Crystal & Case & Method & e²qQ/h for ⁶⁹Ga [MHz] & Voronoi spin population of the atom [electrons] \\
\hline
wurtzite GaN & Cd at the Ga position adjacent to Mn at the Ga position, charge -1, spin 2, about Cs symmetry, nucleus: Ga with 4 N at 1.90 to 1.96 Å, 3.2 Å from the atom with the most spin, mean of 2 alike & PBEsol on HSE06 geometries & -9.23 & 0.018 \\